| formula | case | functional | remark | E − E_Pca2_1 [meV per formula unit] |
|---|---|---|---|---|
| tetragonal (P42/nmc) ZrO2 with Y on 6.25% of the cation sites, Gd on 6.25% of the cation sites and compensating vacancies on 3.12% of the O sites | stress-free, one quasi-random Zr28Y2Gd2O62 cell | HSE06 on r²SCAN+rVV10 geometries | the same calculation in r2SCAN+rVV10 missed its lab check; a more distorted form of the stress-free polar phase is lower | -45.7 |
| tetragonal (P42/nmc) HfO2 with Dy on 12.5% of the cation sites and compensating vacancies on 3.12% of the O sites | stress-free, one quasi-random Hf28Dy4O62 cell | r2SCAN meta-GGA | the same calculation in r2SCAN+rVV10 missed its lab check; the tetragonal cell is distorted, and is tetragonal only on average | -5.1 |
| ZrO$_2$ + 3.12 at.% Ca + 3.12 at.% Mo (cation basis), orthorhombic Pbca, antipolar | no applied stress, one SQS realization with cell contents Zr$_{30}$CaMoO$_{64}$ | r2SCAN meta-GGA | not checked against measurements | -9.3 |
| ZrO$_2$ + 6.25 at.% Ga + 6.25 at.% Ta (cation basis), orthorhombic Pbca, antipolar | no applied stress, one SQS realization with cell contents Zr$_{28}$Ga$_2$Ta$_2$O$_{64}$ | HSE06 on r²SCAN+rVV10 geometries | not checked against measurements | 14.0 |
| tetragonal P42/nmc ZrO$_2$ with Dy substituting 6.25% of the cation sites and charge-compensating vacancies on 1.56% of the O sites | no applied stress, one SQS realization with cell contents Zr$_{30}$Dy$_2$O$_{63}$ | HSE06 on r²SCAN+rVV10 geometries | the same calculation in r2SCAN+rVV10 missed its lab check | 4.2 |
| tetragonal ZrO$_2$ (P42/nmc) doped with nitrogen on 3.12% of the anion sites, charge-balanced by oxygen vacancies on 1.56% of the O sites | Zr$_{32}$O$_{61}$N$_2$ cell at its equilibrium lattice parameters | DFT (PBEsol) | the same calculation in r2SCAN+rVV10 missed its lab check | 12.4 |
| tetragonal P42/nmc HfO$_2$ with Ni substituting 3.12% of the cation sites and charge-compensating vacancies on 1.56% of the O sites | no applied stress, one SQS realization with cell contents Hf$_{31}$NiO$_{63}$ | HSE06 on r²SCAN+rVV10 geometries | the same calculation in r2SCAN+rVV10 missed its lab check; the tetragonal cell is distorted, and is tetragonal only on average | 56.5 |
| Al-doped Pbcn HfO$_2$ (18.8 cat.% Al) with compensating O vacancies on 4.69% of O sites | no applied stress, one SQS realization with cell contents Hf$_{26}$Al$_6$O$_{61}$ | HSE06 on r²SCAN+rVV10 geometries | not checked against measurements; the polar phase is strongly distorted | -48.9 |
| tetragonal P42/nmc HfO$_2$ with Sc substituting 18.8% of the cation sites and charge-compensating vacancies on 4.69% of the O sites | no applied stress, one SQS realization with cell contents Hf$_{26}$Sc$_6$O$_{61}$ | DFT (PBEsol) | the same calculation in r2SCAN+rVV10 missed its lab check; the polar phase is strongly distorted; a more distorted form of the stress-free polar phase is lower; the tetragonal cell is distorted, and is tetragonal only on average; nearer to cubic than to tetragonal | -35.2 |
| oxygen-deficient antipolar Pbca ZrO$_2$ with cation fractions of 6.25% La and 3.12% Si compensated by vacancies at 1.56% of the oxygen positions | no applied stress, one SQS realization with cell contents Zr$_{29}$La$_2$SiO$_{63}$ | DFT-LDA | not checked against measurements | -1.7 |
| Ce-doped t-HfO$_2$ (P42/nmc) at 6.25% of cation sites, with dopants filling successive neighbouring cation planes perpendicular to the polar-phase b axis | Hf$_{30}$Ce$_2$O$_{64}$ cell at its equilibrium lattice parameters | HSE06 on r²SCAN+rVV10 geometries | the same calculation in r2SCAN+rVV10 missed its lab check | 65.6 |
| tetragonal P42/nmc HfO$_2$ with Mn substituting 6.25% of the cation sites and charge-compensating vacancies on 3.12% of the O sites | no applied stress, one SQS realization with cell contents Hf$_{30}$Mn$_2$O$_{62}$ | HSE06 on r²SCAN+rVV10 geometries | the same calculation in r2SCAN+rVV10 missed its lab check; the tetragonal cell is distorted, and is tetragonal only on average | 11.2 |
| antipolar Pbca phase of Hf$_{0.5}$Zr$_{0.5}$O$_2$ with 3.12% Si substitution on the cation sublattice | no applied stress, one SQS realization with cell contents Zr$_{16}$Hf$_{15}$SiO$_{64}$ | DFT-LDA | not checked against measurements | -2.0 |
| antipolar orthorhombic (Pbca) ZrO2 with Gd on 6.25% of the cation sites, Ce on 3.12% of the cation sites and compensating vacancies on 1.56% of the O sites | stress-free, one quasi-random Zr29Gd2CeO63 cell | r²SCAN+rVV10 | not checked against measurements | -5.3 |
| oxygen-deficient antipolar Pbca HfO$_2$ with cation fractions of 12.5% Al and 6.25% Ge compensated by vacancies at 3.12% of the oxygen positions | no applied stress, one SQS realization with cell contents Hf$_{26}$Al$_4$Ge$_2$O$_{62}$ | DFT-LDA | not checked against measurements; the polar phase is strongly distorted | -0.2 |
| tetragonal Hf$_{0.5}$Zr$_{0.5}$O$_2$ (P42/nmc) whose cation sites are 3.12% Y and 3.12% Gd and whose O sites are 1.56% vacant for charge compensation | no applied stress, one SQS realization with cell contents Hf$_{15}$Zr$_{15}$YGdO$_{63}$ | DFT-LDA | the same calculation in r2SCAN+rVV10 missed its lab check | 2.1 |